{"compound": "ZnMn4Se2Te3", "space_group": "I-4m2", "method": "MACE-MPA-0 (machine-learned potential)", "remark": "without LO-TO splitting", "top optical phonon [cm-1]": 197}